compound, symmetry, method, volume [Å³/atom]
Ir3Te5Se, Cm, PET-MAD-S 1.6 (machine-learned potential), 23.6
ZrMoC2, R-3m, PET-OMat-S (machine-learned potential), 11.5